First-principles data

La2InAlH12 [R-3]
functional: r2SCAN
net spin moment: 0.00 μB per atom

tetragonal Sr₂TiTaO₆ [I4/m]
functional: r2SCAN
net spin moment: 0.00 μB per atom

cubic Cu₆GeWS₈ [F4̄3m]
functional: r2SCAN
net spin moment: 0.00 μB per atom

tetragonal Rb₃PdF₅ [P4/mbm]
functional: r2SCAN
net spin moment: 0.00 μB per atom

rhombohedral antimony triiodide
functional: r2SCAN+D3
net spin moment: 0.00 μB per atom

zinc-blende mercury sulfide
functional: r2SCAN+rVV10
net spin moment: 0.00 μB per atom

tetragonal RbK₂OI [P4/mmm]
functional: r2SCAN+rVV10
net spin moment: 0.00 μB per atom

cubic Ni₃Ga₄Ge₃ [Im3̄m]
functional: r2SCAN
net spin moment: 0.00 μB per atom

hexagonal YZn₅ [P6/mmm]
functional: r2SCAN
net spin moment: 0.00 μB per atom

cubic Ba₂SnTeO₆ [Fm3̄m]
functional: r2SCAN+rVV10
net spin moment: 0.00 μB per atom

hexagonal LuPdAs [P6₃mc]
functional: r2SCAN
net spin moment: 0.00 μB per atom

rhombohedral Rb₄Ga₄SiBr₁₂ [R3]
functional: r2SCAN+rVV10
net spin moment: 0.00 μB per atom

orthorhombic Ca₂Pd₂Zn [Immm]
functional: PBEsol
net spin moment: 0.00 μB per atom

rhombohedral Na₂PbSnF₆ [R3]
functional: r2SCAN
net spin moment: 0.00 μB per atom

Ac3In [Pm-3m]
functional: PBEsol
net spin moment: 0.00 μB per atom

tetragonal La₄NiN₄ [I4/mmm]
functional: r2SCAN
net spin moment: 0.00 μB per atom

tetragonal Hf₄CN₃ [I4/mmm]
functional: PBEsol
net spin moment: 0.00 μB per atom

rhombohedral BiPd₂I₂ [R3m]
functional: PBE
net spin moment: 0.00 μB per atom

irarsite (IrAsS) [P2₁3]
functional: r2SCAN
net spin moment: 0.00 μB per atom

cubic LiCuSb [F4̄3m]
functional: r2SCAN
net spin moment: 0.00 μB per atom

trigonal AgRh(CO₃)₂ [P3̄1c]
functional: r2SCAN+D4
net spin moment: 0.00 μB per atom

joséite-B (Bi₄Te₂S)
functional: optB86b-vdW
net spin moment: 0.00 μB per atom

orthorhombic YCuS₂ [P2₁2₁2₁]
functional: r2SCAN
net spin moment: 0.00 μB per atom

orthorhombic Bi₂TeO₆ [Cmce]
functional: r2SCAN+D4
net spin moment: 0.00 μB per atom